Calculated properties

Formula, Space group, System, Functional, Remark, Result
Mg3SbBi, P3m1, "Li-for-Mg substitution (Li_Mg) (next to 3 Bi and 3 Sb), -0.8% biaxial strain in the (0001) plane, 1/18 doping", r²SCAN+D3(BJ), -, substitution energy -0.06 eV
AgCuGeSe3, Cm, "(010) face, 8.2-Å-thick slab", DFT (PBE), -, surface energy 0.20 J/m²
SnPtS4, P2/m, "nanosheet, 1L", PET-OMat-S+D3(BJ) (machine-learned potential), -, cleavage energy 0.43 J/m²
CdHgSeTe, P3m1, -, Stillinger-Weber (force field), -, shear modulus (Hill average) 20.36 GPa; Young's modulus (Hill average) 53.35 GPa; elastic constant C11 74.38 GPa; elastic constant C12 33.24 GPa; elastic constant C13 31.49 GPa; elastic constant C33 80.99 GPa
SnO, -, "neutral Sn-site vacancy (V_Sn) in a sheet, 36-atom supercell, O-rich conditions", DFT (PBEsol), doubtful, defect formation energy 0.60 eV
Fe4Ni, I4/mmm, -, PET-OMat-S (machine-learned potential), -, shear modulus (Hill average) 55.12 GPa; Young's modulus (Hill average) 146.6 GPa; elastic constant C11 172.1 GPa; elastic constant C12 138.8 GPa; elastic constant C13 119.7 GPa; elastic constant C33 187.8 GPa
Pd2GeSi, P2_1/m, "(001) face, 18.9-Å-thick slab", DFT (LDA), -, work function 4.74 eV
Mg3As2, P4_2/nmc, "neutral As-site vacancy (V_As) (site 2 of 3), 40-atom supercell, Mg-rich conditions", PET-OMat-S (machine-learned potential), -, defect formation energy 1.35 eV